First-principles data

Ag2In2TeSe3 in C2 / the study of doping limits (r2SCAN, against HSE06's band edges) / n-type doping limit below the conduction-band bottom -0.22 eV / p-type doping limit above the valence-band top 0.10 eV / higher doping limit 0.10 eV
Ir3B2 in Fdd2, dilute Ga solute / DFT-r2SCAN / heat of solution of Ga 0.24 eV / heat of solution of Ga at saturation 1.22 eV / change of volume by one atom of Ga 0.6 Å³
ZrCoSi in Pnma / DFT-r2SCAN / density 6.68 g/cm³ / energy above competing phases -37 meV/atom / cohesive energy 5.83 eV/atom / states at Fermi level 0.45 per eV per atom
Na7Sr8CaMn8H48 in F222, (1-21) facet / DFT-r2SCAN / surface energy 0.48 J/m2
TiRuSi in Ima2, (101) facet / DFT-r2SCAN / surface energy 2.22 J/m2
Hf4O in P2/m, (11-1) facet / r2SCAN+rVV10 / work function 3.91 eV
Lu16Cu15CoO48 in P-1 / r2SCAN+U / volume 10.8 Å³/atom
Mg5Al7O16 in P2/m, neutral vacancy on the O sublattice, O-rich / DFT-r2SCAN / defect formation energy 0.33 eV
Ca4Fe9O17 in P1, (01-1) facet / r2SCAN+U+rVV10 / surface energy 1.22 J/m2
HoPtSb in F-43m, (100) facet / DFT-r2SCAN / surface energy 1.25 J/m2
Hf2CoCuSn2 in P3m1, (01-12) surface, no spin / DFT-r2SCAN / surface energy 1.71 J/m2
Cu2C3S3 in P-1 / r2SCAN+rVV10 / energy of formation 0.03 eV/atom
Ti2NbMo2 in R-3m / DFT-r2SCAN / density 7.69 g/cm³ / energy above competing phases -1 meV/atom / cohesive energy 5.52 eV/atom / states at Fermi level 1.07 per eV per atom
Zr4CuAl in I422, (332) facet / DFT-r2SCAN / surface energy 1.83 J/m2
LaPd2O4 in I41/a, non-spin-polarized / DFT-r2SCAN / volume 13.0 Å³/atom
LiWO3 in R3c / r2SCAN+rVV10 (remark: with most of the surface rearranged) / elongation of the equilibrium shape 1.02 / flatness of the equilibrium shape 1 / share of the equilibrium shape on its main form of face 25 % / mean surface energy of the equilibrium shape 1.48 J/m² / formation energy of a 5 nm particle -2.194 eV per atom / sphericity of the equilibrium shape 0.97
Pr2TeO6 in P212121 / DFT-r2SCAN / density 6.31 g/cm³ / energy above competing phases -174 meV/atom
cubic Pb2MgTeO6 / DFT-r2SCAN / calculated band gap 3.36 eV
Sc(SeO3)Cl in Pnma / r2SCAN+rVV10 / bulk modulus 60 GPa
CeFe9Si4 in I4/mcm, (110) facet / DFT-r2SCAN (remark: on (110), with the saddle 0.44 eV below the gas) / barrier to splitting gaseous H2O in r2SCAN 0.00 eV
Pb2Mn3O8 in C2/m, scheme: MBD-FI, parts: layers / HSE06+TS (on r2SCAN+rVV10's structures) / exfoliation energy in HSE06+TS 39.07 meV/Å²
MnRh2Se4 in C2/m / r2SCAN+rVV10 / largest atomic moment 4.17 μB / magnetisation 0.00 T / lead of parallel spins over the best other order -42 meV per magnetic atom
Hf3Fe8Ga in R3m, (01-12) facet / DFT-r2SCAN / surface energy 2.31 J/m2
Na2TiTeO6 in R3 / DFT-r2SCAN / volume 12.4 Å³/atom
ZnInAsSe in R3m / DFT-r2SCAN / energy of formation -0.57 eV/atom
La4Zn3O9 in P21/c / DFT-PBEsol / shear modulus 37 GPa / Young's modulus 99 GPa
Zn8In8SbP7S8 in P1, (001) surface / DFT-r2SCAN / surface energy 0.61 J/m2
TmCo2Ge2 in I4/mmm / DFT-r2SCAN (remark: 4f moments left out) / largest atomic moment 0.80 μB / magnetisation 0.00 T / size of the spin polarisation at Fermi level 0.00 % / lead of parallel spins over the best other order -9 meV per magnetic atom
Ag16BiGa7B8S32 in I-4 / r2SCANh / calculated band gap 2.12 eV
ZrPd2P2 in P-3m1, (0001) facet / DFT-r2SCAN / work function 4.70 eV
Fe5Ni4 in I4/mmm / DFT-r2SCAN / density 8.41 g/cm³ / energy above competing phases 43 meV/atom / cohesive energy 4.70 eV/atom / states at Fermi level 0.44 per eV per atom
AgCuHgGeTe4 in I-4, (110) surface / DFT-r2SCAN / surface energy 0.33 J/m2